First-principles data

Formula	Space group	System	Theory	Remark	Result
Sb2Pb2O7	Fd-3m	-	r²SCAN	-	average DOS within approximately ±0.4 eV of the Fermi level 0.201 states/eV per atom
hexagonal HfW3C2	No. 194	-1% biaxial strain in the (0001) plane	vdW-DF-cx	-	average DOS within approximately ±0.4 eV of the Fermi level 0.704 states/eV per atom; strain energy per atom 3.019 meV per atom; avg. in-plane stress (+ = tension) -4.249 GPa
orthorhombic CaMgCo2Al8	No. 65	+2% biaxial strain in the (001) plane	PBEsol	-	average DOS within approximately ±0.4 eV of the Fermi level 0.295 states/eV per atom
trigonal ZrTiAs2	No. 156	P3m1 order with 23% unlike pairs	BLYP	-	average DOS within approximately ±0.4 eV of the Fermi level 0.554 states/eV per atom; total energy with respect to the P-6m2 configuration with 27% unlike-atom pairs 0.888 meV per atom
trigonal RuCu9Al2	No. 164	at 5 GPa	PBEsol	-	average DOS within approximately ±0.4 eV of the Fermi level 0.465 states/eV per atom
hexagonal TaNbC2	No. 174	-	r²SCAN	-	average DOS within approximately ±0.4 eV of the Fermi level 0.527 states/eV per atom
monoclinic HfNbSn2Se8	No. 8	on the lattice of HfNbSn2S8	LDA	-	average DOS within approximately ±0.4 eV of the Fermi level 0.304 states/eV per atom
monoclinic Ti4PtNi3Si4	No. 6	-	PBEsol	-	average DOS within approximately ±0.4 eV of the Fermi level 0.508 states/eV per atom
orthorhombic NbRu3O8	No. 65	-3% uniaxial strain along [100]	PBE	-	average DOS within approximately ±0.4 eV of the Fermi level 0.586 states/eV per atom; strain energy per atom 6.637 meV per atom; σ_uniaxial (tensile > 0) -5.925 GPa
trigonal Hf2VSnSe8	No. 164	+4.5% shear strain between [11-20] and [1-100]	PBE+D3(BJ)	-	average DOS within approximately ±0.4 eV of the Fermi level 0.311 states/eV per atom; electron spin polarization in an energy window around E_F 55.75 %; largest single-site spin moment (m_max) 1.354 μB; strain energy per atom 5.700 meV per atom; shear stress τ 1.799 GPa
WTi3O8	P2/m	at 7.5 GPa	LDA (VWN)	-	average DOS within approximately ±0.4 eV of the Fermi level 0.380 states/eV per atom
hexagonal TaCr5N6	No. 187	-3% biaxial strain in the (0001) plane	PBEsol	-	average DOS within approximately ±0.4 eV of the Fermi level 0.576 states/eV per atom
NbW2MoSe8	Imm2	at 3 GPa	PBE+D3(BJ)	doubtful	average DOS within approximately ±0.4 eV of the Fermi level 0.274 states/eV per atom
tetragonal HfNbO4	No. 141	-0.75% biaxial strain in the (100) plane	PBE	doubtful: the average over energy may be far from the value at the Fermi level itself, and can even change the other way	average DOS within approximately ±0.4 eV of the Fermi level 0.618 states/eV per atom
trigonal TaVN2	No. 156	-1% uniaxial strain along [0001]	PBEsol	-	average DOS within approximately ±0.4 eV of the Fermi level 0.543 states/eV per atom; strain energy per atom 2.027 meV per atom; σ_uniaxial (tensile > 0) -6.216 GPa
hexagonal HfZrN2	No. 187	-	PBE	-	average DOS within approximately ±0.4 eV of the Fermi level 0.262 states/eV per atom